{"formula": "NbSnS2Se2", "sg": "P-3m1", "xc": "PBEsol+DMFT", "largest screened d-shell local moment in the paramagnetic phase [Bohr magnetons]": 0.241, "maximum short-time (τ = 0) d-shell moment [Bohr magnetons]": 1.721, "quasiparticle mass renormalization": 1.177}
{"formula": "arsenopyrite-type rhodium diphosphide", "sg": "P21/c", "xc": "PET-MAD-S 1.6 (machine-learned potential)", "remark": "doubtful: it relaxed to a cell whose proportions differ from the given one's by over 8%", "volume [Å³/atom]": 15.2}
{"formula": "TiCo3Zn2", "sg": "P4/mmm", "xc": "HSE06", "mean density of states in a window of roughly ±0.2 eV centred on E_F [states/eV per atom]": 0.320, "VRH shear modulus G [GPa]": 103.7, "modulus of elasticity (Hill average) [GPa]": 261.2, "elastic constant C11 [GPa]": 293.3, "elastic constant C12 [GPa]": 141.6, "elastic constant C13 [GPa]": 122.6}
{"formula": "Ta2NbSnS8", "sg": "Pmm2", "xc": "rVV10", "min. optical phonon freq. at Γ (imag. as negative) [cm^-1]": -39.81}
{"formula": "ordered PdNi2Zn0.5Cd2.5", "sg": "I4/mmm", "case": "at 6 GPa", "xc": "PBEsol+DMFT", "largest screened d-shell local moment in the paramagnetic phase [Bohr magnetons]": 0.061, "maximum short-time (τ = 0) d-shell moment [Bohr magnetons]": 0.887, "quasiparticle mass renormalization": 1.243}
{"formula": "CaGaH5", "sg": "P21", "xc": "DD-r2SCANH+SOC", "theoretical smallest valence-to-conduction band gap at the same k-point [eV]": 5.009}
{"formula": "RhNiAl2", "sg": "Cm", "xc": "r2SCAN", "enthalpy of formation [eV atom⁻¹]": -0.78}
{"formula": "ordered ZnSn0.5Si0.5N2", "sg": "I-4", "xc": "r2SCAN+D3(BJ)", "directional harmonic mean hole mass ⟨1/m_h*⟩⁻¹ [m₀]": 1.155}
{"formula": "YAgOTe", "sg": "R-3m", "xc": "HSE06", "volume [Å³/atom]": 20.9}
{"formula": "ordered Sr0.5Ca0.5PtGa", "sg": "P-3m1", "case": "on the lattice of SrYPt2Ga2", "xc": "vdW-DF", "mean density of states in a window of roughly ±0.2 eV centred on E_F [states/eV per atom]": 0.575}
{"formula": "ordered SrScIn0.75Ga0.25", "sg": "I4mm", "case": "-2% uniaxial strain along [110]", "xc": "PBEsol", "min. optical phonon freq. at Γ (imag. as negative) [cm^-1]": 60.78}
{"formula": "cubic double perovskite strontium aluminum tantalate", "case": "+2.4% uniaxial strain along [001]", "xc": "LDA", "remark": "without LO-TO splitting", "maximum zone-center phonon frequency (no LO-TO splitting) [cm^-1]": 874}